Rb2NiO3 (P-1, No. 2)
functional: r2SCAN+U
mass per unit volume: 4.03 g/cm³
energy above the lowest-energy combination of other phases: 61 meV atom⁻¹

EuInBS4 (I-4, No. 82)
functional: r2SCAN+rVV10
mass per unit volume: 4.62 g/cm³
energy above the lowest-energy combination of other phases: 43 meV atom⁻¹
atomisation energy per atom: 4.52 eV/atom

EuSO4 (P2_1/m, No. 11)
functional: r2SCAN+rVV10
mass per unit volume: 5.43 g/cm³
energy above the lowest-energy combination of other phases: 36 meV atom⁻¹
atomisation energy per atom: 5.19 eV/atom
experimental value: EuSO4 (BaSO4 type, Pnma): density 5.409 g/cm³ (X-ray diffraction)

V2H (P4/nmm, No. 129)
functional: GGA-PBE
mass per unit volume: 5.82 g/cm³
atomisation energy per atom: 4.49 eV/atom
DOS(EF): 0.77 per eV per atom